Calculated properties

1. clean Cu(111), surface Cu atom (bonded to 9 Cu, and to 2 C of the adsorbate; 0.1 Å above the adsorbate-free surface's top heavy atom; one of 2 alike) beside reacted LaCp3 (split into C10H10La (on Cu) and C5H5 (on Cu)), areal coverage of 1.14 per square nanometer: r²SCAN ΔSCF on r²SCAN+rVV10 geometries (remark: its lab check passed, but had no case like this; other products may be lower) core-level Cu 2p3/2 binding energy (from the Fermi level, calibrated to one measured line) 932.72 eV, core-level Cu 2p3/2 binding-energy shift (relative to the substrate's own line) -0.08 eV, initial-state part of the Cu 2p3/2 shift (relative to the substrate's own line) -0.14 eV, final-state (screening) part of the Cu 2p3/2 shift (relative to the substrate's own line) 0.06 eV